- tetragonal NaLuO₂ (space group P4/mmm): DFT-HSE06 calculated VBM–CBM gap 2.28 eV
- cubic Co₄ZnAl₃ (space group Im-3m): DFT-r2SCAN V/N 11.3 Å^3/atom
- tetragonal Eu₂ZnO₂Cl₄ (space group P-4m2): DFT-PBEsol energy to promote an f electron to empty band states (Hubbard-I limit) 8.5 eV
- tetragonal MgNi₂GaH (space group P4/mmm): DFT (LDA) enthalpy of formation -0.41 eV per atom
- Cu3MnO4 (space group C2/m): r2SCAN+U maximum magnetic moment on an individual atom 2.79 μ_B, saturation magnetisation μ_0M_s 0.00 T, lowest energy among non-FM spin configurations, referenced to FM -41 meV per magnetic atom
- monoclinic ThBC (space group C2/m): DFT-r2SCAN calculated VBM–CBM gap 0.00 eV
- monoclinic VSCl₃ (space group P2/c): r2SCAN+U+rVV10 V/N 22.9 Å^3/atom
- CsCuF4 (space group P4/mbm): DFT-r2SCAN ρ 4.81 g/cm3, cohesive energy of the solid 3.52 eV per atom
- monoclinic Ba₃Pd₈Ge₈ (space group C2), no spin: DFT-r2SCAN ρ 8.20 g/cm3, cohesive energy of the solid 4.20 eV per atom, D(E_F) 0.418 per eV per atom
- orthorhombic RbCaAsO₄ (space group Cmcm): DFT-r2SCAN calculated VBM–CBM gap 4.41 eV
- monoclinic Ho₂CoPa₄O₁₄ (space group C2/m): r2SCAN+U rigidity modulus 75 GPa, modulus of elasticity 201 GPa
- triclinic LiAgTe₂F₁₀ (space group P-1): DFT-r2SCAN electronic part of the relative permittivity at the r²SCAN level 2.49
- orthorhombic SrSmCuSe₃ (space group Cmcm): DFT-PBE enthalpy of formation -1.55 eV per atom
- hexagonal La₂YCl₉ (space group P6₃): DFT-HSE06 calculated smallest direct gap 6.25 eV, ρ 2.92 g/cm3, signed distance to the hull of all other phases (positive above) 64 meV per atom
- Fe7P (space group Im-3m), double counting: fixed, kelvin: 600: PBEsol+DMFT at 600 K with a fixed double counting magnetic-ion contribution to the states at the poorer edge of the DMFT gap (0 if there is no gap or a wide band sets it) 0.0 %
- rhombohedral MnSnS₃ (space group R3c): DFT-r2SCAN enthalpy of formation -0.67 eV per atom